Within HSE06, AgPbSeI (R3m, rhombohedral) (on the lattice of NaPbSeI) is found to have a calculated band gap of 1.99 eV.

Within r²SCAN+SOC, Cu5SnSb (P4/mmm) is found to have a volume of 15.6 Å³/atom.

Within HSE06, Mo2Cr3Fe (R-3m, rhombohedral) (+3% uniaxial strain along [11-20], other dimensions held) is found to have a calculated band gap of 0.00 eV.

Within r2SCAN, SiN2 (Pa-3) (-1% uniaxial strain along [111]) is found to have a lowest optical phonon at the zone centre (negative if imaginary) of 420.9 cm⁻¹, a mean electronic relative permittivity of 5.182, a long-wavelength refractive index (mean over directions) of 2.276 and a birefringence (extraordinary less ordinary index) of -0.013.

Ni2AuIn (P4/mmm, tetragonal) was studied in PET-OMat-S (machine-learned potential), where its formation energy equals -0.11 eV/atom.

Within PBEsol, ZrTiTa4Mo6 (C2/m, monoclinic) (at 5 GPa) is found to have a density of states within about 0.4 eV of the Fermi level of 0.957 states/eV per atom.

CdSrBiAsO6 (R3, rhombohedral) was studied in PET-MAD-S 1.6 (machine-learned potential), where its volume equals 13.1 Å³/atom.

Within r²SCAN+SOC, Sb3Se2 (R-3m, rhombohedral) (-3.6% biaxial strain in the (0001) plane) (remark: doubtful) is found to have an energy relative to the unstrained cell of 15.60 meV/atom.